Within DFT-r2SCAN, La2Pt4GaGe3 [P-4m2] is found to have an average partial charge on lanthanum by Bader partitioning of 1.66 e, an average partial charge on platinum by Bader partitioning of -1.15 e, an average partial charge on gallium by Bader partitioning of 0.47 e and an average partial charge on germanium by Bader partitioning of 0.26 e. Within DFT-r2SCAN, Hf₄Cu₂S [C2/m, no. 12] is found to have a Hf 5d partial density of states at the Fermi level per eV per Hf atom of 0.86, a Cu 3d partial density of states at the Fermi level per eV per Cu atom of 0.18 and a S 3p partial density of states at the Fermi level per eV per S atom of 0.063. Within DFT-r2SCAN, SrFe₂AsP [I4mm, no. 107] is found to have a mean Sr Bader volume of 18.9 Å^3, a mean Fe Bader volume of 12.6 Å^3, a mean As Bader volume of 26.2 Å^3 and a mean P Bader volume of 24.0 Å^3. Ag₃(AsF₆)F₆ [P1̄, no. 2] was studied in DFT-r2SCAN, where its electric field gradient Vzz at As equals -3.76 ×10²¹ V/m², its As quadrupolar asymmetry parameter ηQ equals 0.86, its As quadrupolar coupling constant CQ (absolute value) equals 28.3 MHz and its highest As NQR frequency equals 15.8 MHz. CsIn(HPO4)2 [P-1] was studied in DFT-r2SCAN, where its shear modulus G equals 26.0 GPa, its E equals 66.8 GPa, its Poisson's ratio ν equals 0.28, its mass density equals 3.96 g/cm³, its bulk modulus (K) equals 50.1 GPa and its universal anisotropy index (5G_V/GR + KV/KR − 6) equals 0.52. Within DFT-r2SCAN, Mg₄Zr [I4/mmm, no. 139] is found to have a lightness (L*) of 89, an a* value of -5, a CIELAB b* of -1 and a C*ab of 5. Within DFT-r2SCAN, TaNbRh₂ [P4/mmm, no. 123] is found to have a mean Ta Bader volume of 14.0 Å^3, a mean Nb Bader volume of 13.4 Å^3 and a mean Rh Bader volume of 17.5 Å^3. Within r2SCAN+U+rVV10 shifted to the HSE06 gap, VI2Br [C2/m] is found to have a refractive index (589 nm, 40° from c) of 2.28, a refractive index n at 20° from [100] (λ = 589 nm) of 2.31 and a refractive index along the b axis at 589 nm of 3.83.